DFT results

ωB97X-D3(BJ) run on product complex of the gas-phase reaction Hf(MeCp)2(CH3)2 + HOSiH2OSiH2OH → Hf(OSiH2OSiH2OH)(MeCp)(CH3)2 + MeCpH, singlet; second reactant: a molecular model of a pair of neighbouring silanols; surface modeled: silica; MeCpH: 1-methylcyclopentadiene finished: r(H–C) for the bond made in the reaction = 1.10 Å, Mayer bond index of the H-C bond that the reaction creates = 0.90
r2SCAN+rVV10 run on bare (001) surface of C54-TiSi2, C atom (bonded to H and 2 C, and to Ti of the surface) of intact adsorbed MgCp2, θ = 0.64 nm⁻² (remark: the thin slab distorts; the surface is metastable, as it has a lower form; partly dissociated, with a bond stretched by over 18%) finished: d(C–H) = 1.09 Å, bond distance R(C–C) = 1.42 Å, distance from adsorbate C to the bonded surface Ti atom = 2.40 Å, vertical position with respect to the top non-H surface atom prior to adsorption = 2.5 Å
LDA run on perovskite polymorph of KTaO3, (001)-oriented film under +2% biaxial strain, Amm2 phase, pseudocubic axes with a ≤ b (remark: the same calculation in r2SCAN+rVV10 missed its lab check; the cell is polar, so this may be a frozen ferroelectric's response; r2SCAN+rVV10 missed a lab check of how strain shifts anatase's soft mode; the soft mode is very sensitive to the pseudopotentials) finished: soft-mode wavenumber along a = 159 1/cm, soft-mode frequency (E ∥ b) = 159 1/cm, soft-mode frequency (E ∥ c) = 202 1/cm, fraction of the a-axis ionic permittivity due to the soft mode = 0.28, fraction of the b-axis ionic permittivity due to the soft mode = 0.28, c-axis soft-mode contribution normalized to the c-axis ionic dielectric constant = 0.87
LDA run on orthorhombic Pca21 HfO2 in which Ce occupies 12.5% of the cation sites as a cluster of neighbouring dopants, no applied stress or strain, modeled with a Hf28Ce4O64 cell finished: direction-averaged clamped-strain static permittivity = 23.9, ε_aa(0) at fixed strain, a being the long axis = 21.1, ε_22(0), electronic plus ionic, at fixed strain = 25.9, clamped static relative permittivity along the polar axis c = 24.8
B2GP-PLYP-D3(BJ)//ωB97X-D3(BJ) run on gas-phase dissociative electron attachment e⁻ + PCl2(OiPr) → PCl(OiPr) + Cl⁻ (remark: not checked against measurements) finished: thermochemical threshold E_th(0 K) = -0.01 eV
r2SCAN run on polar o-HfO2 (Pca21) with 12.5% La on the cation sublattice in adjacent-site clusters and 3.12% compensating vacancies on the O sublattice, no applied stress or strain, modeled with a Hf28La4O62 cell (remark: the polar phase is strongly distorted) finished: direction-averaged clamped-strain static permittivity = 27.3, ε_aa(0) at fixed strain, a being the long axis = 22.2, ε_22(0), electronic plus ionic, at fixed strain = 30.7, clamped static relative permittivity along the polar axis c = 29.1
scalar-relativistic r2SCAN run on an isolated pair of neutral Be and K atoms, lowest electronic state found finished: highest occupied molecular orbital energy at a separation of 2.2 Å = -2.28 eV, highest occupied molecular orbital energy at a separation of 2.4 Å = -2.11 eV, highest occupied molecular orbital energy at a separation of 2.6 Å = -2.54 eV, highest occupied molecular orbital energy at a separation of 2.8 Å = -2.57 eV, highest occupied molecular orbital energy at a separation of 3 Å = -2.60 eV
a mean-field microkinetic model on rev-vdW-DF2 (worse than guessing on published processes) run on thermal ALD of IrAl on Al/Ir-terminated IrAl(110) from IrCp(CO)2, then AlI3, then H2, doses: 10 Pa for 2 s then 100 Pa for 10 s then 100 Pa for 10 s, with 5 s purges (remark: this model missed its lab check; the model has no sink for the precursor's carbon, so any that stays limits growth; no sign that the precursor is stable; the precursor may go on decomposing, so the real window may end far lower; the film may be impure; by-products leave only because the model's crowding weakens their binding) finished: upper bound of the ALD temperature window, 50–400 °C scan = 350 °C